First-principles data

A Ga atom (bonded to 4 O at 1.82 to 1.88 Å) (the highest in coupling of 3 such) in glassy Ga2O3 (sample 4, generated by quenching, no defect introduced) was studied in LAK on r2SCAN geometries (remark: such values missed their lab check; a learned potential made the glass), where its gallium-71 quadrupolar coupling C_Q equals 14.2 MHz.

Within r2SCAN, a Ga atom (bonded to 4 O at 1.82 to 1.90 Å) (the higher in coupling of 2 such) in amorphous phase of InGaZnO4 (270 K/ps quench) (sample 6, generated by quenching, no defect introduced) (remark: such values missed their lab check; a learned potential made the glass) is found to have a gallium-71 quadrupolar coupling C_Q of 20.6 MHz and an electric field gradient asymmetry parameter of 0.39.

Within r2SCAN, a Ga atom (bonded to 4 O; 3.65 Å from the defect) at interstitial H (charge -1; as a hydroxyl; nearest metals Ga at 2.4 Å, In at 2.7 Å, In at 2.8 Å, Ga at 3.1 Å and Zn at 3.4 Å) in amorphous 1:3:2 indium-gallium-zinc oxide (remark: such values missed their lab check; a learned potential made the glass; metals trap two of the electrons, and in HSE06 such forms are almost never as stable as charge +1) is found to have a gallium-71 quadrupolar coupling C_Q of 14.5 MHz and an electric field gradient asymmetry parameter of 0.09.